Simulation summary

crystal	space group	functional	valence-band separation Ev1 − Ev2 [eV]
Ba2BeN2	No. 139	r²SCAN	0.00
C6H5NO2S3	No. 14	r2SCAN+rVV10	0.00
C20H30Br2Th	No. 42	r2SCAN+rVV10	0.09
Sr3Ta2O8	R-3m	r²SCAN	0.02
TlNO2	No. 152	r²SCAN	0.04
MgSnF4	Cmc21	r²SCAN	0.00
CsAlP2Se4S3	No. 5	r2SCAN+rVV10	0.20
Na3VO4·3H2O	No. 146	r²SCAN	0.00
ordered K0.5Na0.5SH	No. 12	r2SCAN+rVV10	0.07
Rb3Cd2Cl4F3	No. 44	r2SCAN+rVV10	0.05
Rb4CaU3O12	No. 229	r²SCAN	0.00
RbBiCr2O8	No. 52	r²SCAN	0.00
KHfS3	No. 15	r2SCAN+rVV10	0.00
CaPdO3	No. 62	r²SCAN	0.00
Cs2RbAsCl6	No. 225	r2SCAN+rVV10	1.07
Ca2Ti2SnO8	No. 12	r²SCAN	0.00